First-principles data

With LDA, we obtain for ZrTiZn [I4mm, no. 107] a formation energy of -0.15 eV per atom. With PET-MAD-S 1.6 (machine-learned potential), we obtain for TaVIr$_{6}$Al$_{4}$ [I4/mmm, no. 139] a formation energy of -0.89 eV per atom. Calculations on AgAlSeTe [I2$_{1}$2$_{1}$2$_{1}$, no. 24] with r2SCAN yield a formation energy of -0.58 eV per atom. Calculations on CdIn$_{2}$SiAsP$_{3}$ [Cm, no. 8] with r2SCAN+rVV10 yield a formation energy of -0.30 eV per atom. With OFR2, we obtain for La$_{2}$Rh$_{3}$Ge [R-3m, no. 166] (remark: doubtful: it includes the strain energy of another functional's geometry) a formation energy of -0.84 eV per atom. With AM05, we obtain for PbZn$_{4}$SeTe$_{4}$ [R3m, no. 160] (remark: doubtful: it includes the strain energy of another functional's geometry) a formation energy of -0.36 eV per atom. With PBEsol, we obtain for In$_{3}$GaAlSb$_{5}$ [R3m, no. 160] a formation energy of -0.08 eV per atom. With PBEsol, we obtain for CoRh$_{3}$Si$_{8}$ [P422, no. 89] a formation energy of -0.50 eV per atom. With PET-OMAD-S (machine-learned potential), we obtain for Be$_{2}$SnPbP$_{4}$ [I-4, no. 82] a formation energy of -0.11 eV per atom. With PBEsol, we obtain for Ca6Te2S3Se [C2] a formation energy of -1.96 eV per atom. Calculations on Zr$_{2}$SSe$_{2}$Te [P3m1, no. 156] with rVV10 yield a formation energy of -1.29 eV per atom. Calculations on PtAu [P6$_{3}$/mmc, no. 194] with LDA yield a formation energy of 0.06 eV per atom. Calculations on Pb$_{5}$SSe$_{4}$ [C2/m, no. 12] with PBEsol yield a formation energy of -0.54 eV per atom. Calculations on InSn$_{2}$ [Pnnm, no. 58] with PBEsol yield a formation energy of 0.14 eV per atom. Calculations on Mg$_{2}$CdTeSe$_{2}$ [Cc, no. 9] with LDA yield a formation energy of -0.86 eV per atom. Calculations on Na$_{2}$TlInBr$_{4}$ [P2/m, no. 10] with N12 yield a formation energy of -1.09 eV per atom. Calculations on YV$_{2}$Al$_{4}$ [I4/mmm, no. 139] with mBEEF yield a formation energy of -0.39 eV per atom. Calculations on BaRuRhP$_{2}$ [I-4m2, no. 119] with TPSS yield a formation energy of -0.98 eV per atom. With RPA@r2SCAN, we obtain for HfIr$_{2}$In [Fm-3m, no. 225] a formation energy of -0.65 eV per atom. Calculations on Ga$_{3}$AlSb$_{4}$ [Amm2, no. 38] with r2SCAN+D3(BJ)-ATM yield a formation energy of -0.22 eV per atom. Calculations on Fe$_{2}$Pd$_{4}$CuPt [Cmmm, no. 65] with vdW-DF-cx (remark: doubtful: it includes the strain energy of another functional's geometry) yield a formation energy of -0.09 eV per atom. Calculations on CdHgTe$_{2}$ [Pmn2$_{1}$, no. 31] with r2SCAN yield a formation energy of -0.33 eV per atom. Calculations on Pt$_{2}$Ge [P6$_{3}$/mmc, no. 194] with r2SCAN yield a formation energy of -0.21 eV per atom. Calculations on TiMnPb [P6$_{3}$/mmc, no. 194] with r2SCAN+rVV10 (remark: doubtful) yield a formation energy of -0.10 eV per atom. Calculations on In2Ga2As2PSb [Cmm2] with PET-OMat-S (machine-learned potential) yield a formation energy of -0.21 eV per atom. With rVV10, we obtain for SnMo$_{3}$S$_{2}$Se$_{6}$ [P3m1, no. 156] a formation energy of -0.47 eV per atom. Calculations on CuGaSTe [I2$_{1}$2$_{1}$2$_{1}$, no. 24] with PBEsol+D3 (remark: doubtful: it includes the strain energy of another functional's geometry) yield a formation energy of -0.35 eV per atom. With LDA, we obtain for LiNaNb$_{2}$Se$_{6}$ [Pmm2, no. 25] (remark: doubtful: it includes the strain energy of another functional's geometry) a formation energy of -0.60 eV per atom. Calculations on SrReF$_{6}$ [R-3, no. 148] with HSE06 yield a formation energy of -3.00 eV per atom. Calculations on ZrCu$_{3}$ [P6$_{3}$/mmc, no. 194] with PET-MAD-S 1.6 (machine-learned potential) yield a formation energy of -0.09 eV per atom. Calculations on Ga$_{3}$AlAs$_{3}$Sb [R3m, no. 160] with PBEsol yield a formation energy of -0.26 eV per atom. With SOGGA11, we obtain for Au$_{2}$Ni$_{2}$SnSb [I4mm, no. 107] a formation energy of -0.19 eV per atom.